DFT results

NdGa2(0001)/GaSb(111)B, coincidence cell 4 was studied in r²SCAN+rVV10 (remark: this method failed a lab check: work of separation), where its work of separation (WoS) equals 2.54 J/m^2.

Within r²SCAN+rVV10 with HSE06 band edges, Cr(110) on an Al2O3(11−20) (corundum structure) substrate is found to have an n-type barrier height of 3.36 eV.